First-principles data

| Formula | Space group | Method | Lowest optical phonon at the zone centre (negative if imaginary) [cm⁻¹] | Mean electronic relative permittivity | Long-wavelength refractive index (mean over directions) |
|---|---|---|---|---|---|
| BaSr₂Mg₂O₅ | C2/m, no. 12 | PBEsol | -158.8 | 4.028 | 2.007 |